(101) ScTe4 surface in #124, slab thickness = 9.7 Å / DFT-PBEsol / electron affinity: 4.68 eV
Nb3HfC2N2 in #8 / PET-MAD-S 1.6 (machine-learned potential) (remark: without LO-TO splitting) / top optical phonon: 702 cm⁻¹
Zr2Ni4InGa in P-3m1, (10-10) surface, 7.2 Å film / vdW-DF2 / work function: 4.23 eV
AuBa2Sb in #123, neutral Sb interstitial, cell size N_atoms = 32 / DFT-HSE06 / density of states within about 0.4 eV of the Fermi level: 0.308 states/eV per atom
ordered In0.5Al0.5P0.75As0.25 in #156, neutral vacancy on the In sublattice (site 2 of 2), cell size N_atoms = 32 / SOGGA / theoretical widest gap near the Fermi level: 1.072 eV / theoretical gap between filled and empty levels: 0.000 eV
ordered Ga0.5Al1.5NAs in #6 / OFR2 / density of states within about 0.4 eV of the Fermi level: 0.045 states/eV per atom
PtN2O2 in #166, Co substitutional on Pt, 1 out of 7 / r²SCAN+rVV10 / substitution energy: -0.22 eV
(001) CuBaAs surface in #198, slab thickness = 13.2 Å / PET-OMAD-S+D3(BJ) (machine-learned potential) / surface energy: 1.02 J/m²
VInO4, (001)-cut slab, ≈7-Å-thick layer / DFT-HSE06 / theoretical band gap: 2.98 eV
HfBiCuS4 in #74, Ta substitutional on Hf, 1 out of 4 / DFT-PBEsol (remark: doubtful) / net spin moment of the cell: 0.103 μB / largest spin moment on one atom: 0.044 μB
BiIrSb in #2, neutral Bi-on-Sb antisite, cell size N_atoms = 36 / DFT-HSE06 / mean outward shift of the defect site's first shell of neighbours: 0.056 Å / largest shift of a host atom: 0.072 Å
Mn3RhN in P-4m2, Al substituting for Rh, 1 in 8 / DFT-r2SCAN / lattice constant a: 3.948 Å / lattice constant c: 3.893 Å / mean distance from the doped site to its 12 nearest neighbours: 2.816 Å / change in volume per atom: 0.330 %
(10-10) Ga3Rh2Ru surface in #164, slab thickness = 11.0 Å / DFT-HSE06 / work function: 4.48 eV
(10-10) CoMn surface in #164, slab thickness = 10.6 Å / DFT-PBEsol (remark: doubtful) / surface energy: 3.12 J/m²
GaCr4Nb in #216, neutral vacancy on the Nb sublattice, cell size N_atoms = 24 / DFT-r2SCAN / density of states within about 0.4 eV of the Fermi level: 0.786 states/eV per atom
Au4Mg4Sr3 in #71, neutral vacancy on the Sr sublattice (14-fold site), pure-element reservoirs, 33-atom supercell / DFT-r2SCAN / defect formation energy: 2.83 eV
U2N3 in #164, W substitutional on U, 1 out of 12 / DFT-PBEsol / density of states within about 0.4 eV of the Fermi level: 1.342 states/eV per atom / spin polarisation near the Fermi level: 47.88 % / net spin moment of the cell: 17.18 μB / largest spin moment on one atom: 1.310 μB
(100) MgH2OCl2 surface in #62, slab thickness = 13.2 Å / N12-SX / electron affinity: 1.85 eV
MgHf2Ni2 in P4/mbm, (100) surface, 7.2 Å film / DFT-HSE06 / work function: 4.00 eV
ordered AlP0.4Sb0.6 in #160 / DFT-HSE06 / theoretical band gap: 1.01 eV
ordered Ga0.6Al0.4As0.6Sb0.4 in #44, neutral vacancy on the As sublattice (next to 4 Al), pure-element reservoirs, 30-atom supercell / DFT-PBEsol / defect formation energy: 3.58 eV
(110) RhIrTi4 surface in #123, slab thickness = 8.6 Å / DFT-HSE06 / theoretical band gap: 0.00 eV
ordered Ba0.5Sr0.5O in #65 / optPBE-vdW / volume: 25.4 Å³ per atom
(110) ordered LaIn0.5Ga0.5 surface in #225, slab thickness = 10.8 Å / DFT-r2SCAN / surface energy: 0.85 J/m²
SrAu2AgZn2 in P-3m1, neutral Au interstitial, 36-atom cell / DFT-r2SCAN / density of states within about 0.4 eV of the Fermi level: 0.368 states/eV per atom
Sr3BiO6 in R-3, Sn substituting for Bi (site 2 of 2), 1 in 4 / r²SCAN+D3(BJ) / density of states within about 0.4 eV of the Fermi level: 0.992 states/eV per atom
rutile (TiO2), (001) slab, slab thickness = 5.9 Å / DFT (LDA) (remark: doubtful: it includes the strain energy of another functional's geometry) / surface energy: 1.47 J/m² [lab value: TiO2 (rutile, P42/mnm): mean surface energy = 2.2 J/m² (surface enthalpy)]
CuAu4 in #139, neutral Au-on-Cu antisite, cell size N_atoms = 25 / HSE12 (remark: doubtful) / density of states within about 0.4 eV of the Fermi level: 0.199 states/eV per atom
Pd20Te7 in #148 / mBEEF / density of states within about 0.4 eV of the Fermi level: 0.435 states/eV per atom
AgAuPd6 in #123 / DFT-r2SCAN / lattice constant a: 3.955 Å / lattice constant c: 7.916 Å
TiCuGe in #186 / DFT-PBEsol / lowest optical phonon at the zone centre (negative if imaginary): 98.99 cm⁻¹
TiSiO4 in F-43m, neutral H interstitial, 24-atom cell / r²SCAN+D3(BJ) / net spin moment of the cell: 1 μB / largest spin moment on one atom: 0.921 μB